Calculated properties

tetragonal Co$_{4}$Pt$_{5}$Ni (space group No. 123), (1 1 0) surface, 7.5 Å thick film by AM05 => mean density of states in a window of roughly ±0.2 eV centred on E$_{F}$ 1.530 states/eV per atom, spin polarisation near the Fermi level -60.37 %, maximum site-projected spin moment 2.025 μB
Cs2TaOCl5 (space group I4mm), neutral Cs interstitial, 36-atom cell by LC-ωPBE (remark: doubtful) => calculated widest DOS gap near the Fermi level E$_{F}$ 5.168 eV, calculated gap between the highest occupied and lowest unoccupied levels 5.168 eV, net spin magnetic moment per cell 1 μB
TaMo2ReSe8 (space group Pmm2), neutral Se vacancy (next to 1 Mo and 2 Ta), 24-atom cell, from the pure elements by PET-OMat-S (machine-learned potential) (remark: doubtful: it includes the strain energy of another functional's geometry) => ΔE$_{f}$ 2.55 eV
trigonal Au$_{3}$Ag$_{7}$Al (space group No. 143), neutral aluminum on the gold site ($\mathrm{Al_{Au}}$), 33-site supercell, all Δμ = 0 relative to the elemental phases by r²SCAN => ΔE$_{f}$ -0.22 eV